Calculations on a (100) slab of tetragonal TaCuF₆ (P4₂/mcm, #132) with r²SCAN+rVV10 (remark: perhaps lowered by a distortion) yield a surface energy of 0.3 J/m2.
With r2SCAN, we obtain for a (101̄0) slab of rhombohedral Ti₆GeN (R3̄m, #166) a surface energy of 2.3 J/m2.
Calculations on a (010) slab of triclinic copper metavanadate (CuV₂O₆) (P1̄, #2) with r2SCAN (remark: perhaps lowered by a distortion) yield a surface energy of 0.6 J/m2.
With r2SCAN, we obtain for a (112̄3) slab of NiAs-type titanium monoantimonide a surface energy of 1.2 J/m2.